Calculations on Sr4Ta3VO12 in C2/m with r2SCAN yield a formation enthalpy of -3.20 eV atom⁻¹.
Calculations on tantalum monocarbide in P6$_{3}$/mmc with r2SCAN yield a ρ$_{calc}$ of 14.44 g/cc, an atomisation energy per atom of 8.46 eV atom⁻¹ and a density of states at the Fermi level of 0.243 per eV per atom. Experimentally, TaC (NaCl type, Fm-3m) has a density of 14.5 g/cm³ (X-ray density) and a cohesive energy of 8.49 eV per atom.
Calculations on PmCu2BS4 in I-42m with Boltzmann equation in r²SCAN yield an off-diagonal share of the lattice thermal conductivity at 300 K from r2SCAN Boltzmann transport of 10.89 %, a κ$_{L}$,max/κ$_{L}$,min at 300 K (r2SCAN, BTE) of 1.28, a smallest eigenvalue of the κ$_{L}$ tensor at 300 K (r2SCAN-BTE) of 2.06 W m-1 K-1, a mean relative phonon linewidth at 300 K (r2SCAN) of 5.1 % and a lattice thermal conductivity (κ$_{xx}$ + κ$_{yy}$ + κ$_{zz}$)/3 at 300 K in r2SCAN of 2.44 W m-1 K-1.
Calculations on a (103)-oriented surface of lanthanum oxytelluride in I4/mmm with r2SCAN yield a surface energy γ of 0.68 J m⁻².
Calculations on Mo$_{5}$Zn$_{2}$Te$_{12}$ in Fmm2 with HSE06 yield a calculated band gap of 1.12 eV.
With HSE06, we obtain for PdBa$_{3}$O$_{4}$ in Immm a calculated band gap of 3.32 eV.
With r²SCAN+rVV10, we obtain for CdGa2SnAs4 in I-42m a formation enthalpy of -0.29 eV atom⁻¹.
With r²SCANh, we obtain for CuGe$_{2}$N$_{3}$ in Cmc2$_{1}$ a cell volume per atom of 11.2 A^3/atom.
With an optimally tuned hybrid (PBE-based, with a spin-orbit correction), we obtain for Te2SO7 in Pmn21 a calculated difference between the minimum direct gap and the fundamental gap with the optimally tuned hybrid functional of 0.06 eV.
With r²SCAN, for the best-conducting or the mean polarisation, we obtain for Sc17Ti18N36 in C2/m (remark: above a zero of ε1 at 1.80 eV that is too damped to count) a lowest plasmon energy for the electric field along the most conductive direction or averaged over directions of 13.10 eV.
With r²SCAN+rVV10, we obtain for the (001) surface of Ra3Sn2O5S2 in I4/mmm a surface energy γ of 0.32 J m⁻².
With r²SCAN+U, we obtain for tristrontium tungstate in P4$_{3}$ (temperature: 300) a four-phonon contribution to the total scattering rate of heat-carrying phonons at 300 K (BTE, r2SCAN+U) of 7.9 % and a MFP above which phonons contribute half of κ$_{L}$ at 300 K from the Boltzmann transport equation with r²SCAN+U of 28.9 nm.
With HSE06+D3, we obtain for GeSb$_{4}$S$_{7}$ in P$\bar{3}$m1 a calculated minimum vertical gap between the valence and conduction bands of 0.61 eV, a ρ$_{calc}$ of 4.86 g/cc and a decomposition energy ΔE$_{d}$ (compound minus competing phases) of 94 meV atom⁻¹.
Calculations on TaNbMo2C2N2 in Pmm2, orthorhombic with r2SCAN yield a bulk modulus B of 353 GPa.
Calculations on the (10-1) surface of Na2AgSb2 in C2/m with r²SCAN+rVV10 yield a workfunction of 3.64 eV.
With r²SCAN+rVV10, we obtain for a (102)-oriented surface of Sm$_{2}$Hg$_{2}$W$_{3}$O$_{16}$S in P1 a surface energy γ of 0.56 J m⁻².
Calculations on CaTi2O4 in Cmcm with r2SCAN yield a photon-energy span of the optically clear window above the lowest-lying plasmon mode of 2.28 eV, a width of the energy window where the principal components of Re ε differ in sign of 1.22 eV, a chroma in the L*a*b* color space of 17, a CIE L* of 62, a redness (a*) of 5 and a b* component in CIE L*a*b* color space of 16.
With r²SCAN+U, we obtain for Bi4Ni2O9 in P21/c a cell volume per atom of 12.9 A^3/atom.
With r²SCAN+rVV10, we obtain for ordered W$_{0.5}$Mo$_{0.5}$Se$_{0.5}$S$_{1.5}$ in P3m1 a cell volume per atom of 18.7 A^3/atom.
Calculations on the (100) surface of MgZnO2 in Pna21 with r2SCAN yield a surface energy γ of 1.30 J m⁻².
With r2SCAN, we obtain for CoFe$_{5}$B$_{2}$ in Amm2 a shear modulus of 126 GPa and a Young's modulus of 315 GPa.
With r²SCAN+D4, we obtain for GeSiTe3 in R-3 a shear modulus of 14 GPa and a Young's modulus of 35 GPa.
Calculations on 1T-niobium disulphide in P$\bar{3}$m1 with vdW-DF-cx yield a ρ$_{calc}$ of 4.69 g/cc, a decomposition energy ΔE$_{d}$ (compound minus competing phases) of 39 meV atom⁻¹ and a density of states at the Fermi level of 0.55 per eV per atom. In the lab, NbS2 (phase not stated) shows a density of 4.4 g/cm³.
Calculations on Bi$_{4}$Au$_{3}$ThLaBa in Cc (temperature: 300, bands: hse06, carriers: holes, doping: 19) with perturbation theory (r²SCAN) yield an electronic relative permittivity ε$_{el}$ provided to AMSET of 29.9.